Computed values

LiCuFe2Te4 [I-42m]; DFT-r2SCAN; magnetisation μ0M in r2SCAN: 0.00 T
rhodochrosite (manganese(II) carbonate) [R-3c]; DFT-r2SCAN; magnetisation μ0M in r2SCAN: 0.00 T
MnReCl6 [R3]; DFT-r2SCAN; magnetisation μ0M in r2SCAN: 0.00 T
Ba2Mn3AsP3 [Imm2]; DFT-r2SCAN; magnetisation μ0M in r2SCAN: 0.00 T
Mn2WF7 [P-1]; DFT-r2SCAN; magnetisation μ0M in r2SCAN: 0.00 T
FeCoP [Pnma]; DFT-r2SCAN; magnetisation μ0M in r2SCAN: 0.77 T
MnTcCl6 [P312]; DFT-r2SCAN; magnetisation μ0M in r2SCAN: 0.00 T
MnSc2O2I4 [P-4m2]; DFT-r2SCAN; magnetisation μ0M in r2SCAN: 0.00 T